Calculated properties

- K₂MgH₄ in #139, (001) surface plane, 13.4 Å thick: PBEsol+D3 ionization energy 3.59 eV
- Sb₂S₃ in #11: LDA mean electron mass 0.30 m_e